CsAgMnO3 (space group Pmma); r²SCAN+U; density ρ: 4.40 g/cm3; formation energy with respect to competing phases: 169 meV atom⁻¹; electronic DOS g(EF): 0.03 per eV per atom
KGaGe (space group P-6m2); r2SCAN meta-GGA; density ρ: 3.60 g/cm3; cohesive energy (E_coh): 2.81 eV per atom